First-principles data

Calculations on amorphous MgSiO3 with DD-PBE0 on r2SCAN+rVV10 cells (remark: a learned potential made the glass) yield a theoretical gap with tail states of 7.84 eV. With TASK, we obtain for amorphous SnO2 (remark: a learned potential made the glass; not checked against measurements; this method's gaps are too narrow, to judge by measurements on In-Ga-Zn oxides; larger cells give narrower gaps) a theoretical gap with tail states of 1.80 eV. With DD-PBE0, we obtain for In-Sn-O in the amorphous phase, cation composition In:Sn = 9:1 (remark: a learned potential made the glass; not checked against measurements; larger cells give narrower gaps) a theoretical gap with tail states of 2.55 eV. With HSE06 on r2SCAN+rVV10 cells, we obtain for amorphous SiBCN with 8% H (remark: the glass is a bond-switching model) a theoretical gap with tail states of 3.32 eV. Calculations on amorphous InGaZnO with metal composition In:Ga:Zn = 1:4:1 in atomic ratio with DD-PBE0 (remark: a learned potential made the glass; larger cells give narrower gaps) yield a theoretical gap with tail states of 4.12 eV. With HISS, we obtain for amorphous InGaZnO with metal composition In:Ga:Zn = 5:1:6 in atomic ratio (remark: a learned potential made the glass; larger cells give narrower gaps) a theoretical gap with tail states of 3.06 eV. With HSE06 on r2SCAN+rVV10 cells, we obtain for a-MgAl₂O₄ (remark: a learned potential made the glass) a theoretical gap with tail states of 5.33 eV. Calculations on amorphous In-Zn oxide (In:Zn = 5:1) with HSE06 hybrid DFT (remark: a learned potential made the glass; this method's gaps are too narrow, to judge by measurements; larger cells give narrower gaps) yield a theoretical gap with tail states of 1.86 eV.